Computed values

[hybrid DFT (HSE06)] bixbyite In2O3 (space group Ia-3), N on O's site next to Zn on In's site, charge -1, spin 1/2, on the In site with 6 O at a mean 2.19 Å, about C1 symmetry, nucleus: In with 1 N at 2.16 Å and 5 O at 2.18 to 2.24 Å, 2.16 Å from the atom with the most spin (remark: the isotropic part lacks core polarization): indium-115 isotropic HFC constant = -197 MHz, anisotropic ¹¹⁵In hyperfine interaction constant b (A∥ = a + 2b) = -3.26 MHz
[hybrid DFT (HSE06)] zinc-blende InP, germanium at the phosphorus position (Ge_P), charge 0, spin 1/2, about C1 symmetry, nucleus: In with 3 P at 2.54 to 2.57 Å and 1 Ge at 2.70 Å, 2.7 Å from the atom with the most spin (remark: sensitive to the k-mesh; the isotropic part lacks core polarization): indium-115 isotropic HFC constant = 41.8 MHz, anisotropic ¹¹⁵In hyperfine interaction constant b (A∥ = a + 2b) = 68.5 MHz